Computed values

| crystal | space group | functional | atomic volume [Å^3/atom] |
|---|---|---|---|
| HfS2Se2Si4Zr3 | I4mm, no. 107 | DFT (PBEsol) | 17.2 |
| GeSiW | Cmcm, no. 63 | PET-MAD-S 1.6 (machine-learned potential) | 14.2 |